First-principles data

Crystal & Symmetry & Method & Root-mean-square displacement of nitrogen atoms along a at 298 K [Å] & RMS atomic displacement (N, b axis, 298 K) [Å] & Root-mean-square displacement of nitrogen along the c axis at 298 K [Å] \\
\hline
La$_{2}$MnN$_{3}$ & Immm, #71 & r2SCAN & 0.098 & 0.073 & 0.077 \\